ωB97M(2)//PBE0-D3(BJ) run on gas-phase reaction Ru(cod)(CO)3 → Ru(CO)3 + cod, cod: 1,5-cyclooctadiene (remark: not checked against measurements) finished: bond dissociation enthalpy at 298 K = 276.4 kJ mol⁻¹
r²SCAN-D4//PBE0-D3(BJ) run on gas-phase reaction SiMeCl3 → SiMeCl2 + Cl finished: bond dissociation enthalpy at 298 K = 455.7 kJ mol⁻¹
ωB97M-V//PBE0-D3(BJ) run on gas-phase reaction FeCpEt(CO)2 → FeEt(CO)2 + Cp (remark: not checked against measurements; unsure, as CCSD(T) disagrees) finished: bond dissociation enthalpy at 298 K = 319.1 kJ mol⁻¹, G(products) − G(reactants) at 298 K and 1 bar = 256 kJ mol⁻¹, G(products) − G(reactants) at 500 K and 1 bar = 213 kJ mol⁻¹, G(products) − G(reactants) at 700 K and 1 bar = 170 kJ mol⁻¹
ωB97M(2)//PBE0-D3(BJ) run on gas-phase reaction GeCl3(acac) → GeCl3 + acac, acac: acetylacetonato (remark: not checked against measurements) finished: bond dissociation enthalpy at 298 K = 301.3 kJ mol⁻¹
CCSD(T)//PBE0-D3(BJ) run on the gas-phase reaction Zr(NHMe)(NMe2)3 → Zr(NMe2)3 + NHMe (remark: not checked against measurements) finished: bond dissociation enthalpy at 298 K = 386.2 kJ mol⁻¹
ωB97M-V//PBE0-D3(BJ) run on gas-phase reaction Pt(MeCp)Me3 → Pt(MeCp)Me2 + Me (remark: not checked against measurements) finished: bond dissociation enthalpy at 298 K = 217.3 kJ mol⁻¹, G(products) − G(reactants) at 298 K and 1 bar = 165 kJ mol⁻¹, G(products) − G(reactants) at 500 K and 1 bar = 129 kJ mol⁻¹, G(products) − G(reactants) at 700 K and 1 bar = 94 kJ mol⁻¹
ωB97M-V//PBE0-D3(BJ) run on gas-phase reaction MoF5(NCO) → MoF5 + NCO (remark: not checked against measurements) finished: bond dissociation enthalpy at 298 K = 212.2 kJ mol⁻¹, G(products) − G(reactants) at 298 K and 1 bar = 156 kJ mol⁻¹, G(products) − G(reactants) at 500 K and 1 bar = 118 kJ mol⁻¹, G(products) − G(reactants) at 700 K and 1 bar = 80 kJ mol⁻¹
CCSD(T)//PBE0-D3(BJ) run on the gas-phase reaction Nb(NtBu)(OEt)3 → Nb(NtBu)(OEt)2 + OEt (remark: not checked against measurements) finished: bond dissociation enthalpy at 298 K = 448.5 kJ mol⁻¹
ωB97M(2)//PBE0-D3(BJ) run on gas-phase reaction InF2Cl → InFCl + F (remark: not checked against measurements) finished: bond dissociation enthalpy at 298 K = 432.6 kJ mol⁻¹
r²SCAN-D4//PBE0-D3(BJ) run on gas-phase reaction ZnCl(NHEt) → ZnCl + NHEt (remark: not checked against measurements) finished: bond dissociation enthalpy at 298 K = 290.9 kJ mol⁻¹
ωB97M(2)//PBE0-D3(BJ) run on gas-phase reaction Hf(vinyl)(OMe)3 → Hf(OMe)3 + vinyl (remark: not checked against measurements) finished: bond dissociation enthalpy at 298 K = 358.9 kJ mol⁻¹
ωB97M(2)//PBE0-D3(BJ) run on gas-phase reaction Mo(CO)5(SMe2) → Mo(CO)5 + Me2S (remark: this method missed its lab check) finished: bond dissociation enthalpy at 298 K = 144.6 kJ mol⁻¹